First-principles data

Calculations on Al4OsAcSi2 (space group P4/mmm, tetragonal) with DFT (r2SCAN) yield an average interband ε₂ between 800 and 2500 nm of 34.
With DFT (r2SCAN), we obtain for Sn3InPt2Ca2 (space group Cm, monoclinic) an average interband ε₂ between 800 and 2500 nm of 26.
With DFT (r2SCAN), we obtain for Ag6Ca12Sr (space group Im-3, cubic) an average interband ε₂ between 800 and 2500 nm of 34.
With DFT (r2SCAN), we obtain for RuNi2Se4 (space group P-1, triclinic) an average interband ε₂ between 800 and 2500 nm of 31.
With DFT (r2SCAN), we obtain for Ir2RhCaB2 (space group Cmmm, orthorhombic) an average interband ε₂ between 800 and 2500 nm of 21.
Calculations on FeNi4Cu3 (space group I4/mmm) with DFT (r2SCAN) yield an average interband ε₂ between 800 and 2500 nm of 45.
Calculations on Sc2Rh4ZnAl (space group P4/mmm) with DFT (r2SCAN) yield an average interband ε₂ between 800 and 2500 nm of 35.
Calculations on NiAlTe (space group R3m) with r2SCAN+rVV10 yield an average interband ε₂ between 800 and 2500 nm of 2.4.